Simulation summary

fragmentation of adsorbed SiCl3OH into SiCl3 and OH adspecies on Si-terminated Mo5Si3(110) | optB88-vdW//rev-vdW-DF2 (remark: not checked against measurements) | reaction energy relative to isolated adsorbed species, without coadsorbate interactions: -0.73 eV
clean Ru(0001) surface, reaction [C2H3O2]* + AlMe3 → Me* + [C2H3O2]AlMe2* (AlMe3 = trimethylaluminium) at a full inhibitor layer of acetic acid (bound by AcOH → C2H3O2* + ½ H2; 7.6 per nm²), less one molecule per cell,, 1.57 nm² cell | rev-vdW-DF2//r2SCAN+rVV10 (remark: not checked against measurements) | reaction energy to the adsorbed products, relative to the separated reactants: -1.47 eV
SiH3SiHSiH3(ads) → SiH3SiH(ads) + SiH3(ads) on mixed-terminated (Ni/Si) NiSi(111) | RPBE//rev-vdW-DF2 (remark: not checked against measurements) | reaction energy relative to isolated adsorbed species, without coadsorbate interactions: -0.53 eV
CH3NH* → CH2NH* + H* on Mo(321) | r2SCAN+rVV10//rev-vdW-DF2 (remark: not checked against measurements) | reaction energy relative to isolated adsorbed species, without coadsorbate interactions: -0.34 eV
reaction Cu(dmap)* + H* → Cu* + Hdmap* on Cu(111), Hdmap: 1-dimethylamino-2-propanol, dmap: 1-dimethylamino-2-propoxide | optB88-vdW//rev-vdW-DF2 (remark: this method puts whole depositions too far uphill) | reaction energy relative to isolated adsorbed species, without coadsorbate interactions: 0.53 eV
the reaction Ti(NH)I2* → Ti(HI)NI* on N/Ti-terminated TiN(100) | rev-vdW-DF2 (remark: this method puts whole depositions too far uphill) | reaction energy relative to isolated adsorbed species, without coadsorbate interactions: 2.57 eV
the reaction CH3CHCH2* → CH3CCH2* + H* on Ni-terminated δ-Ni2Si(100) (axes b < a < c) | rev-vdW-DF2 (remark: not checked against measurements) | reaction energy relative to isolated adsorbed species, without coadsorbate interactions: 0.60 eV
the reaction CHCNC* → CHC* + CN* on Al/Ir-terminated IrAl(110) | r2SCAN+rVV10//rev-vdW-DF2 (remark: not checked against measurements) | reaction energy relative to isolated adsorbed species, without coadsorbate interactions: -0.44 eV
amorphous SiO2 surface with an OH density of 4.1 nm⁻², reaction O-H* + Mo(NtBu)2(NMe2)2 → O-Mo(NtBu)2(NMe2)* + HNMe2 (Mo(NtBu)2(NMe2)2 = bis(tert-butylimido)bis(dimethylamido)molybdenum) at a full inhibitor layer of bis(dimethylamino)dimethylsilane (bound by SiMe2(NMe2)2 + H* → SiC4H12N* + C2H7N; 2.1 per nm²), 1.45 nm² cell | ωB97M-V//r2SCAN+rVV10 (remark: not checked against measurements; one patch of a glass that a learned potential made; the slab has a lower form) | reaction energy to the adsorbed products, relative to the separated reactants: -0.78 eV | ΔE_r for non-interacting reactants going to non-interacting products: -0.08 eV
the reaction CH3CH(CH)NCHCNC(CH2)CH2* → CH3CH(C)NCHCNC(CH2)CH2* + H* on Ni(111) | optB88-vdW//rev-vdW-DF2 (remark: not checked against measurements) | reaction energy relative to isolated adsorbed species, without coadsorbate interactions: -0.13 eV
clean W(110) surface, reaction Mo(PhEt)2 → C16H19Mo* + H* (by C-H scission; Mo(PhEt)2 = bis(ethylbenzene)molybdenum) at a full inhibitor layer of butylphosphonic acid (bound by BuPO3H2 → PC4H10O3* + ½ H2; 5.4 per nm²), less one molecule per cell,, 1.48 nm² cell | r2SCAN+rVV10 (remark: not checked against measurements; the reference layer relaxed to a lower form) | reaction energy to the adsorbed products, relative to the separated reactants: 1.22 eV
surface reaction Rh(CH2CHCH2)2(CH2CHCH)_ads → Rh(CH2CHCH2)2_ads + CH2CHCH_ads over Rh(211) | optB88-vdW//rev-vdW-DF2 (remark: this method puts whole depositions too far uphill) | reaction energy relative to isolated adsorbed species, without coadsorbate interactions: -0.53 eV
Al(111) with 0.9 F per nm² on its terrace, etch step *AlF + *F → AlF2(g) (the Al is an adatom, and takes F from the terrace), 1.10 nm² cell | rev-vdW-DF2//r2SCAN+rVV10 (remark: not checked against measurements; the initial surface has a lower form; the open-shell product is less sure) | ΔE to the separated products: 1.47 eV
amorphous HfSiO4, reaction Si-O + H2 → Si-H + H-O of one molecule with one Si-O bond, mean over 3 typical bonds | r2SCAN+rVV10 (remark: this method missed its lab check on reaction energies; a learned potential made the glass; the search is unsure in glasses with a metal; at some sites the attacked bond doesn't fully break) | E(product) − E(empty glass) − E(free molecule): 1.50 eV
splitting of surface-bound Mo(NH3)I into surface-bound Mo(NH3) and one iodine adatom on the (001) face of beta-Mo2N terminated by molybdenum and nitrogen | optB88-vdW//rev-vdW-DF2 (remark: this method puts whole depositions too far uphill) | reaction energy relative to isolated adsorbed species, without coadsorbate interactions: -0.19 eV
reaction star-C4* → CCC* + C* on Al/Sc-terminated Al3Sc(111), star-C4: three bare carbon atoms around a fourth | rev-vdW-DF2 (remark: not checked against measurements; an adsorbed atom has sunk below the surface) | reaction energy relative to isolated adsorbed species, without coadsorbate interactions: -0.46 eV
cyclo[CCCHCHCH]* ⟶ CCHCHCHC* on RhAl(110) with mixed Al/Rh termination | optB88-vdW//rev-vdW-DF2 (remark: not checked against measurements) | reaction energy relative to isolated adsorbed species, without coadsorbate interactions: 0.29 eV
model native oxide of Mo: a-MoO3, 4.1 OH nm⁻², reaction MoO2Cl2 → MoO2Cl* + Cl*, 1.46 nm² cell | optB88-vdW//r2SCAN+rVV10 (remark: not checked against measurements; one patch of a glass that a learned potential made; the product isn't quite the equation's) | reaction energy to the adsorbed products, relative to the separated reactants: -0.61 eV
F/NH-terminated β-Si3N4(0001) (6.0 F/nm², 6.0 NH/nm²), etch step (*N)SiF3 + *Si-F → *N-*Si + SiF4(g), where the two that stay were already bonded before the step (SiF4 leaving, with a neighbour's F; once the site has reacted with 2 HF), 1.50 nm² cell | rev-vdW-DF2//r2SCAN+rVV10 (remark: not checked against measurements; the product is barely a minimum) | surface reaction energy before product desorption: 2.45 eV
the reaction NO* → N* + O* on Ir(211) | RPBE//rev-vdW-DF2 (remark: not checked against measurements) | reaction energy relative to isolated adsorbed species, without coadsorbate interactions: -1.03 eV
the reaction CCHC* → CCC* + H* on Al-terminated Al3Ti(110) | RPBE//rev-vdW-DF2 (remark: not checked against measurements) | reaction energy relative to isolated adsorbed species, without coadsorbate interactions: 0.00 eV
reaction Hhfac* → hfac* + H* on Al-terminated θ-CuAl2(001), Hhfac: hexafluoroacetylacetone (enol), hfac: hexafluoroacetylacetonate | r2SCAN+rVV10//rev-vdW-DF2 (remark: not checked against measurements; the surface itself rearranges) | reaction energy relative to isolated adsorbed species, without coadsorbate interactions: -0.43 eV
the reaction SiHOH* → OH* + SiH* on Si-terminated Mo3Si(110) | r2SCAN+rVV10//rev-vdW-DF2 (remark: not checked against measurements) | reaction energy relative to isolated adsorbed species, without coadsorbate interactions: 0.31 eV
fragmentation of adsorbed CH2OH into CH2 and OH adspecies on Si-terminated NbSi2(10-12) | optB88-vdW//rev-vdW-DF2 (remark: not checked against measurements) | reaction energy relative to isolated adsorbed species, without coadsorbate interactions: -1.43 eV